bixbyite In2O3 in Ia-3, Si on In's site, S6-symmetric In site, charge +1 by GGA-PBEsol → minimum principal value of the onsite force-constant tensor Φ$_{ii}$ of the silicon atom 15.4 eV/Å², intermediate principal on-site spring constant k$_{mid}$ of silicon 18.4 eV/Å², largest eigenvalue of the on-site force-constant matrix of Si 18.4 eV/Å²
zinc-blende BP in F-43m, Si on P's site, charge -1 by GGA-PBEsol → isotropic on-site force constant of Si 20.4 eV/Å²
germanium-I, interstitial silicon, neutral by r²SCAN → minimum principal value of the onsite force-constant tensor Φ$_{ii}$ of the silicon atom 4.0 eV/Å², intermediate principal on-site spring constant k$_{mid}$ of silicon 7.5 eV/Å², largest eigenvalue of the on-site force-constant matrix of Si 12.5 eV/Å²
rhombohedral indium gallium zinc oxide (ZnInGaO$_{4}$) in R3m, silicon-for-zinc substitution, ordered model, charge +2 by HSE (remark: its small supercell probably lowers the symmetry) → minimum principal value of the onsite force-constant tensor Φ$_{ii}$ of the silicon atom 35.1 eV/Å², intermediate principal on-site spring constant k$_{mid}$ of silicon 41.2 eV/Å², largest eigenvalue of the on-site force-constant matrix of Si 41.3 eV/Å²